According to r2SCAN, As<sub>3</sub>MgRh<sub>6</sub>Si (P-6m2, #187) has a bulk modulus K of 199 GPa. At the HSE06 level, Ba<sub>2</sub>Li<sub>2</sub>O<sub>6</sub>Ru (C2/m, #12) shows a computed bandgap of 1.00 eV. At the r2SCAN level, P<sub>5</sub>Re<sub>2</sub> (P-1, #2) shows an average electron effective mass of 2.20 m0. According to r2SCAN, MgAgZn2 (P4mm) has a CIELAB lightness L* of 92, a redness (a*) of -2, a b* of -1 and a colour coordinate C* (CIELAB) of 2.